DFT results

Ge2SeSnTe2 [Cm, monoclinic], In substituting for Ge (InGe) (site 1 of 2), 1 out of 8 | DFT (PBEsol) (remark: doubtful) | substitution energy -0.30 eV